Calculations on orthorhombic Co4Ni5Pt (Amm2, #38) with GGA-PBEsol yield a lattice constant a of 3.508 Å, a lattice constant b of 3.506 Å, a lattice constant c of 17.77 Å, a density of 11.00 g/cm³, a mean distance to the nearest neighbour of 2.454 Å and a shortest distance from Pt to its first shell of neighbours of 2.480 Å.
Calculations on cubic CePd2In (Fm-3m, #225) with GGA-PBEsol yield a density of 9.862 g/cm³, a mean distance to the nearest neighbour of 2.946 Å, a lattice constant a of 6.804 Å and a mean distance from the Pd site to its 8 nearest neighbours of 2.946 Å.
Calculations on tetragonal Fe7Pt3PdNi3 (P4mm, #99) (at the lattice parameters of Fe7Co3PdNi3) with GGA-PBEsol yield a bulk modulus of 339 GPa.
With GGA-PBEsol, we obtain for trigonal WZrSTe3 (P3m1, #156) a computed band gap of 0.00 eV.